LDA run on MnCoAl₄ [P4/mmm, #123] finished: density of states within about 0.4 eV of the Fermi level = 0.574 states/eV per atom, spin polarisation near the Fermi level = -42.29 %, largest spin moment on one atom = 0.770 μB
vdW-DF-cx run on AuAg₄In [P2/m, #10] finished: density of states within about 0.4 eV of the Fermi level = 0.309 states/eV per atom